Calculated properties

r²SCAN run on Ba4InIr3O12 (space group C2/m, No. 12) finished: net magnetic moment μ = 0.0 μ_B/atom